First-principles data

DFT-PBEsol gives a (10-11)-oriented La4Ga2Al surface [R-3m] (13.3 Å film) a WF of 2.8 eV.
DFT-PBEsol predicts that a film, in (001) orientation, of Sr2TcO4 (about 13 Å thick) has a WF of 2.0 eV.
hybrid DFT (HSE06) gives a (10-10)-oriented Y3CBi surface [P6_3/mmc] (17.5 Å film) a WF of 3.4 eV.
DFT (r2SCAN) gives a (0 1 0)-oriented Hf3TiIn surface [Cmcm] (11.3 Å film) a WF of 4.2 eV.